methylated amorphous SiO2 (a model of SiOCH), with 2.8 Si-CH3 and 1.4 OH per nm², bis(diethylamino)silane adsorbed on a full inhibitor layer of (dimethylamino)trimethylsilane (bound by SiMe3(NMe2) + H* → SiC3H9* + C2H7N; 0.7 per nm²), 1.45 nm² cell by transition-state theory on optB88-vdW//r2SCAN+rVV10 (remark: not checked against measurements; one patch of a glass that a learned potential made; the slab may have a lower form; with estimated vibrations) => Arrhenius activation energy of molecular desorption (250 °C) 0.96 eV, log10 of the rate constant of molecular desorption in s⁻¹ (150 °C) 7.4, log10 of the rate constant of molecular desorption in s⁻¹ (250 °C) 9.6, log10 of the rate constant of molecular desorption in s⁻¹ (350 °C) 11.1